First-principles data

Crystal & System & Functional & Remark & Result \\
\hline
fcc Ir Σ5 (001) twist grain boundary containing S & solute coverage of one atom per 0.74 nm² & RPBE & only its sign in r2SCAN was checked against measurements & solute-induced change in the work of separation per solute atom in the Rice-Wang model, lowest-energy site on either fracture surface (negative = embrittling) -3.55 eV \\
(131) twin boundary of C54 TiSi2 with an interstitial B atom & 1 solute atom per 0.73 nm², axes chosen with a < b < c & PBEsol & not checked against measurements & ΔW_sep per solute atom (Rice-Wang), as-cleaved solute site, negative for embrittlement 0.61 eV \\
phosphorus at the coincidence-lattice interface of rhodium (111) with the nitrogen-terminated (0001) face of WC-type TaN & one solute per 1.00 nm² of interface, lattice-matched at 16:13 surface cells with a 13.9° twist, mismatch strain of 1.5% and 1.5% taken up by TaN & RPBE & the same calculation in r2SCAN missed its lab check; an idealized interface, with no sites tried inside the TaN; the fracture surfaces are metastable & solute-induced change in the work of separation per solute atom in the Rice-Wang model, solute on the TaN side after fracture (negative = embrittling) 0.49 eV \\
Th at the coincidence interface of Ir(111) with Ti-terminated TiN(111) & one solute atom per 1.02 nm², matched at 16:13 surface cells, rotated by 13.9°, TiN strained by 0.8% and 0.8% & r2SCAN & this method missed its lab check; an idealized interface, with no sites tried inside the TiN; the conductor would break within itself first & Rice-Wang strengthening energy per solute atom (positive = strengthening, negative = embrittling), solute remaining on the Ir surface -3.79 eV; change in work of separation per unit area (solute on the Ir fracture surface) -0.59 J/m^2 \\